| Formula | Symmetry | System | Method | Remark | Result |
|---|---|---|---|---|---|
| interstitial N at the Al3Sc(111)/Ru(0001) coincidence interface | - | areal solute density 1/0.87 nm⁻², commensurate 3:13 surface cells, θ = 16.1°, ε(Ru) = 2.7%, 2.7% | r²SCAN | this method missed its lab check; an idealized interface, with no sites tried inside the Ru; the conductor would break within itself first | Rice-Wang change in the work of separation per solute atom (negative if embrittling) (solute on the Ru fracture surface) -0.12 eV; change in the work of separation per area (solute on the Ru fracture surface) -0.02 J/m² |
| 1L-MoS2 | - | one impact of a neutral 50 eV Ar atom, incident along the normal, aimed at a point 0.1 Å from the highest atom, which is S, on a line that passes 0.10 Å from S at the top and 1.73 Å from Mo 1.6 Å below the top, slab at 0 K, at the moment of the greatest force on the projectile | r²SCAN | not checked against measurements; one trajectory, not a mean | potential energy (relative to the slab at rest and the projectile far away) 23.50 eV |
| Nd-substituted m-phase ZrO2 (P21/c) with a Nd cation fraction of 12.5% and a compensating O-vacancy fraction of 3.12% | - | zero pressure, one Zr28Nd4O62 SQS | LDA | not checked against measurements | mean optical permittivity 5.16 |
| one Cl atom on free-standing graphene with a six-atom hole (one ring) whose 6 rim atoms each carry one H | - | at the transition state for passing through | RPBE-D3(0) on r2SCAN+rVV10 geometries | the spin state depends on the k-mesh | net spin moment 0.00 μB |
| surface reaction MoOCl4(ad) → MoOCl3(ad) + Cl(ad) on the Si termination of tetragonal MoSi2(112) in the presence of preadsorbed Si (16.9 atoms per nm²) | - | 1.24 nm² surface supercell | optB88-vdW//rev-vdW-DF2 | the same calculation in rev-vdW-DF2 missed its lab check on clean surfaces' barriers; the surface itself rearranges; the layer rearranges into a lower form than its reference; the layer has a lower arrangement that the search missed; the saddle has no imaginary mode on a rigid slab; counts from the reactant's rearranged layer; the saddle is mainly another motion than the bond's breaking | activation barrier from the adsorbed reactant 0.22 eV |
| W | Im-3m | interstitial F, under 1 bar each of HF and H2, if no compound forms | r²SCAN | not checked against measurements | log10 of the solubility in F atoms per host atom (100 °C) -80.8; log10 of the solubility in F atoms per host atom (400 °C) -46.7; log10 of the solubility in F atoms per host atom (800 °C) -30.9 |
| the reaction Al(C2H5)F2* → AlF2* + C2H5* on Al-terminated γ-TiAl(110) | - | - | rev-vdW-DF2 | this method missed its lab check; no saddle was found on the path | energy of the proposed path's top above the adsorbed reactant 0.56 eV; energy of the proposed path's top relative to the gas-phase reactant -1.41 eV |
| the gas-phase dissociative ionization e⁻ + TiCp2Me → TiCp2 + CH3⁺ + 2 e⁻ | - | - | B2GP-PLYP-D3(BJ)//ωB97X-D3(BJ) | not checked against measurements | thermochemical threshold energy at 0 K 11.94 eV |
| gas-phase dissociative ionization e⁻ + tmeda → CH2NMe2⁺ + CH2NMe2 + 2 e⁻ | - | parent molecule: tetramethylethylenediamine | B2GP-PLYP-D3(BJ)//ωB97X-D3(BJ) | this method's mean absolute error is over its lab check's limit | thermochemical threshold energy at 0 K 8.36 eV |
| methylated amorphous SiO2 with 2.8 Si-CH3/nm² and 1.4 OH/nm² (model of SiOCH) | - | (diethylamino)trimethylsilane adsorbed, 1.45 nm² surface unit cell | r2SCAN+rVV10 | not checked against measurements; one patch of a glass that a learned potential made; the slab may have a lower form | molecular adsorption energy (negative if bound) -0.89 eV |
| silicon carbide | P6_3mc, #186 | As on C's site at the stacking fault (4,1) on (0001), 4H polytype, Zhdanov notation read toward the Si face, charge state +1, relative to its bulk h site on the lower-energy side of the polar fault | r2SCAN (VASP) | not checked against measurements; uncertain by about 0.005 eV from the potential step across the fault | site energy (0.3 Å from the fault's middle towards the anion face, in cubic stacking) 0.109 eV; site energy (2.2 Å from the fault's middle towards the cation face, in cubic stacking) 0.170 eV; site energy (2.8 Å from the fault's middle towards the anion face, in cubic stacking) 0.005 eV; site energy (4.7 Å from the fault's middle towards the cation face, in hexagonal stacking) 0.132 eV; site energy (9.8 Å from the fault's middle towards the cation face, in cubic stacking) 0.071 eV |
| D011 Al3Ni | - | after r2SCAN structural relaxation, unit cell with c < a < b | PBEsol + Boltzmann transport with a constant relaxation time | the same calculation in r2SCAN missed its lab check on Hall coefficients for a constant mean free path; a component's sign depends on the scattering that is assumed | ordinary weak-field Hall coefficient at 295 K (negative if electron-like) (field along a) 3.94 ×10⁻¹⁰ m³/C; ordinary weak-field Hall coefficient at 295 K (negative if electron-like) (field along b) -2.27 ×10⁻¹⁰ m³/C; ordinary weak-field Hall coefficient at 295 K (negative if electron-like) (field along c) 0.505 ×10⁻¹⁰ m³/C; ordinary weak-field Hall coefficient at 295 K (negative if electron-like) (averaged over directions) 0.725 ×10⁻¹⁰ m³/C |